wurtzite gallium monoarsenide [P6_3mc] | PBE | theoretical smallest direct gap: 0.169 eV; vs measured: GaAs (sphalerite, F-43m): band gap = 1.43 eV (at Γ)
TiV3O8 [Cmmm] | PBEsol | density: 4.640 g/cm³ | mean distance to the nearest neighbour: 1.903 Å | lattice constant a: 6.417 Å | lattice constant b: 6.451 Å | lattice constant c: 5.684 Å | mean distance from the Ti site to its 6 nearest neighbours: 1.956 Å